Calculated properties

- Ta6AlC4 in Cmcm, no. 63: DFT (r2SCAN) net magnetic moment 0.00 μB per atom
- Na2CuP in Cmcm: DFT (r2SCAN) net magnetic moment 0.00 μB per atom
- vacancy-ordered double perovskite Cs2WCl6: r2SCAN+rVV10 (remark: the magnetic order is undecided) net magnetic moment 0.00 μB per atom
- Co3Pd4 in R-3m, no. 166: DFT (PBEsol) (remark: the magnetic order is undecided) net magnetic moment 0.89 μB per atom
- CeIr2Ge2 in P4/nmm, no. 129: DFT (r2SCAN) (remark: the magnetic order is undecided) net magnetic moment 0.16 μB per atom
- Na2Al2(PO4)2(SO4) in Cc, no. 9: r2SCAN+rVV10 net magnetic moment 0.00 μB per atom
- PrPdH4 in Cmcm, no. 63: hybrid DFT (HSE06) (remark: 4f moments left out) net magnetic moment 0.00 μB per atom
- Ho6Cu16Al7 in Fm-3m, no. 225: DFT (r2SCAN) (remark: 4f moments left out) net magnetic moment 0.00 μB per atom
- Ba2NF in R-3m, no. 166: DFT (r2SCAN) net magnetic moment 0.00 μB per atom
- Ni3Cu4Zn in P4mm: DFT (r2SCAN) (remark: the magnetic order is undecided) net magnetic moment 0.12 μB per atom
- Tb2SnS5 in Pbam, no. 55: DFT (r2SCAN) (remark: 4f moments left out) net magnetic moment 0.00 μB per atom
- Rb2InGe4As7 in Cm, no. 8: r2SCAN+rVV10 net magnetic moment 0.00 μB per atom